At the r2SCAN level, a neutral Cu vacancy in Y3Cu2Ga9 (C2/m) (28-atom cell, from the pure elements) shows an E_f of 0.57 eV. At the r2SCAN level, Hf3Rh2PdGaAl2 (Amm2) shows a formation energy from the elements of -0.87 eV per atom. According to PBEsol, the (11-20) surface of KZnP (P63/mmc) (4.0 Å film) has a calculated band-gap energy of 1.42 eV. At the r2SCAN+rVV10 level, Au substituting for Pd (site 2 of 4) in Pd9Cu2Bi (P4/mmm) (site fraction 1/18) (remark: doubtful: it includes the strain energy of another functional's geometry) shows an energy of substitution of -0.13 eV. At the r2SCAN level, the (100) surface of Cs2RhF4Cl2 (I4/mmm) (13.8 Å film) shows a maximum local spin moment of 0.664 Bohr magnetons. At the PBEsol level, a neutral Ti monovacancy (next to 6 Al and 6 Ti) in Ti2CuAl3 (P3m1) (cell size N_atoms = 24) shows a DOS near E_F (about ±0.4 eV) of 0.730 states/eV per atom. At the LDA level, AgHS (110) (Ama2) (8.6-Å-thick slab) shows an electron affinity of 3.80 eV. According to r2SCAN, LaCmCl6 (P-6) has a ν_VRH of 0.282, a longitudinal wave speed c_L in a polycrystal of 3.673 km/s, a S-wave velocity of the polycrystalline material of 2.025 km/s and a θ_D from elastic constants of 227.1 K. According to PET-OMat-S (machine-learned potential), IrFe4Ru4 (I4/mmm) has a V/N of 12.3 Å³/atom. At the PBEsol level, the (100) surface of Cu3Ge (I4/mmm) (14.7 Å film) (remark: doubtful) shows a DOS near E_F (about ±0.2 eV) of 0.366 states/eV per atom. According to DD-RSH-CAM, neutral Li in an interstitial position in Cs3CoCl5 (I4/mcm) (cell size N_atoms = 36) (remark: doubtful) has a calculated largest energy gap near the Fermi level of 3.807 eV. According to r2SCAN+SOC, Li2CuSn2 (001) (I41/amd) (9.6-Å-thick slab) has an E_surf of 0.98 J/m². According to HSE06, Sb substituting for Cu (site 1 of 2) in kesterite-type Cu2ZnSnSe4 (site fraction 1/8) (remark: doubtful: it includes the strain energy of another functional's geometry) has an energy of substitution of 3.61 eV. According to PBEsol, LaY4Al2 (R-3m) has a V/N of 27.1 Å³/atom. According to vdW-DF-cx, Pt substituting for Au (5-fold site) in YAu2Al4Si (P4/nmm) (site fraction 1/8) has a DOS near E_F (about ±0.4 eV) of 0.245 states/eV per atom. According to PBEsol, Hf3Zr3GaSb2 (P-62m) has a lowest optical phonon frequency at Γ (imaginary shown as negative) of 88.02 cm^-1. According to r2SCAN, S substituting for Se in zinc-blende MgSe (site fraction 1/27) has an a-axis length of 5.936 Å, a mean dopant-site bond length (CN = 4) of 2.483 Å and a volumetric strain based on volume per atom of -0.541 %. According to r2SCAN, a (11-20)-oriented slab of Pd2AsTe (thickness ≈ 8 Å, S substituted for the outermost Te) (remark: doubtful) has a DOS near E_F (about ±0.2 eV) of 0.421 states/eV per atom. Measurements on undoped SrTiO3 (Pm-3m) find a band gap of 3.2 eV (bulk). At the HSE06 level, Lu substituting for Sr in cubic SrTiO3 (site fraction 1/8) shows a calculated largest energy gap near the Fermi level of 3.448 eV and a calculated E_gap (HOMO-LUMO) of 0.000 eV. According to PET-MAD-S 1.6 (machine-learned potential), a neutral Si vacancy (site 3 of 4) in Sn2Si4C3Ge3 (Pm) (24-atom cell, from the pure elements) has an E_f of 0.00 eV. At the HISS level, Ag5In2Sn2 (010) (P-1) (20.3-Å-thick slab) (remark: doubtful: it includes the strain energy of another functional's geometry) shows an E_surf of 0.54 J/m². At the PBEsol level, the (100) surface of FeSb2O6 (P42/mnm) (7.0 Å film) shows a magnetic moment per atom of 0.47 Bohr magnetons per atom. According to PBEsol, Fe substituting for Mg in Ba2MgRuO6 (Fm-3m) (site fraction 1/4) (remark: not the ground state) has a DOS near E_F (about ±0.4 eV) of 0.469 states/eV per atom, a spin polarization around the Fermi energy of 43.21 %, a cell spin magnetic moment of 11.86 Bohr magnetons and a maximum local spin moment of 3.602 Bohr magnetons. At the PBEsol+DMFT level, a neutral Cu monovacancy (4-fold site) in CsCuBr3 (I4/mmm) (cell size N_atoms = 30) shows a highest long-lived on-site d-electron moment in the paramagnetic (PM) phase of 0.035 Bohr magnetons and a largest instantaneous d-electron local moment of 0.436 Bohr magnetons.